First-principles data

HfWC2 (space group R-3m), +2% uniaxial strain along [1-100] / DFT-PBE / lattice constant a: 3.219 Å / lattice constant c: 15.52 Å / density: 13.99 g/cm³ / mean distance to the nearest neighbour: 2.230 Å / shortest distance from C to its first shell of neighbours: 2.211 Å / longest distance from C to its first shell of neighbours: 2.306 Å
Pb4 Se1 Te5 Zn2 (space group Pm, no. 6), (010) biaxial strain, ε = -1.6% / DFT-PBE / lattice constant a: 7.648 Å / lattice constant b: 4.500 Å / lattice constant c: 12.14 Å / density: 6.870 g/cm³ / mean distance to the nearest neighbour: 2.842 Å / shortest distance from Zn to its first shell of neighbours: 2.589 Å